First-principles data

HSE06 gives a Cr_Si center in 4H-SiC (4H polytype, charge -2, spin 2, on the quasi-cubic site of Si, about C3v symmetry, nucleus: C with 3 Si at 1.81 to 1.83 Å and 1 Cr at 2.07 Å, 2.07 Å from the atom with the most spin, mean of 3 alike) a ¹³C hyperfine tensor eigenvalue with the smallest absolute value of -8.84 MHz, a middle principal component of the carbon-13 HFC tensor (ordered by magnitude) of -10.2 MHz, a largest-magnitude principal component of the carbon-13 HFC tensor of -11.6 MHz and a core-polarization correction to the ¹³C Fermi-contact hyperfine coupling of 0.76 MHz.